Calculated properties

GGA-PBEsol run on Na3LiScNbN4 in Pm finished: calculated band gap Eg = 0.00 eV
HSE03 run on SnO2 in Pbca finished: calculated band gap Eg = 2.75 eV; vs expt.: SnO2 (rutile, P42/mnm): band gap 3.7 eV (0 K)